When a Se atom (in HSe; bonded to H, and to 2 Ta of the surface) of reacted H2Se (split into HSe (on Ta) and H (on N)) on bare cubic TaN(100), distorted (coverage 0.65 per nm²) is calculated with RPBE ΔSCF on r2SCAN+rVV10 geometries (remark: its lab check passed, but had no case like this; the thin slab distorts; the surface is metastable, as it has a lower form; the slab is probably too thin, so it may be 0.4 eV off; its calibration, in a metal, may not carry over; other products may be lower), the Se 3d5/2 core-level binding energy relative to EF (calibrated against one experimental peak) is 54.67 eV.